Simulation summary

| crystal | symmetry | theory | static εr |
|---|---|---|---|
| NaSbSe2 | No. 15 | DFT (r2SCAN) | 30 |